aqueous conversion of [Y(C6H4O7)(H2O)5]⁻ (dodecahedral, singlet, ligand bound by 1 alcohol O and 2 carboxyl O) to [Y(C6H5O7)(OH)(H2O)4]⁻ (dodecahedral, singlet, ligand bound by 1 alcohol OH and 2 carboxyl O, protonated at coordinated alcohol O), balanced by liquid water; ligand, in any protonation state: citrate; PBE0-D3(BJ)/SMD//B3LYP-D4 with no outer waters (remark: not checked against measurements); standard free energy change ΔG° at 25 °C: -3.2 kJ/mol